Computed values

Within GAM, the (110) TiTaMoAl surface (P4mm) (t$_{film}$ = 11.5 Å) is found to have a density of states within about 0.2 eV of the Fermi level of 0.787 states/eV per atom.
the (10-11) AlB2-type TiB$_2$ surface (P6/mmm) (t$_{film}$ = 12.1 Å) was studied in DFT (LDA), where its density of states within about 0.2 eV of the Fermi level equals 0.256 states/eV per atom.
The Nb$_{Ti}$ defect in 1T-TiTe$_2$ (1 out of 9) was studied in r²SCAN+D3(BJ), where its lattice constant a equals 3.765 Å, its lattice constant c equals 6.597 Å, its mean distance from the doped site to its 6 nearest neighbours equals 2.796 Å and its change in volume per atom equals -0.094 %.
Within r²SCAN+rVV10, 6H-BaFeO3 (P63/mmc) is found to have a density of states within about 0.4 eV of the Fermi level of 0.228 states/eV per atom, a spin polarisation near the Fermi level of -92.13 % and a largest spin moment on one atom of 3.751 μB.